Crystal  Space group  Theory  Remark  Harmonic enthalpy of formation at 298 K [eV/atom]
dinickel boride  No. 140  RPBE//rev-vdW-DF2  not checked against measurements  -0.286